Computed values

- bulk polar (Pca21) ZrO2, stress-free: r²SCAN+rVV10 (remark: not checked against measurements) spontaneous polarization normal to (111) (counted from cubic fluorite) 31.7 μC/cm²